Simulation summary

1. H-passivated Si(110) slab, one H per top Si atom, with 2.4 HF per square nanometre adsorbed on it, 1.25 nm² cell: r2SCAN+rVV10 (remark: a rebuilt layer, which a real surface needn't reach; from a provisional projection) initial-state average ICOHP of the back bonds to Si left unbroken, for surface Si that gains 1 added H neighbors -5.55 eV, mean ICOHP of the intact Si–Si back bonds after modification, for surface Si bonded to 1 added H -5.58 eV
2. 4H-SiC(0001), with one H on each top Si atom, after adsorbing 6.1 HF per nm², 0.98 nm² cell: r2SCAN+rVV10 (remark: a rebuilt layer, which a real surface needn't reach; from a provisional projection; on the hexagonally stacked one of this polytype's two terraces) back-bond strength as mean ICOHP before modification, C–Si bonds that stay intact at surface C bonding to 1 added H -7.08 eV, avg. ICOHP (C–Si back bonds, intact), after modification, surface C bound to 1 added H -7.19 eV
3. a rearranged form of amorphous SiO2 with free OH, after adsorbing 4.1 HF per nm², 1.45 nm² cell: r2SCAN+rVV10 (remark: a rebuilt layer, which a real surface needn't reach; from a provisional projection; one patch of a glass that a learned potential made) back-bond strength as mean ICOHP before modification, O–Si bonds that stay intact at surface O bonding to 1 added H -8.69 eV, avg. ICOHP (O–Si back bonds, intact), after modification, surface O bound to 1 added H -9.11 eV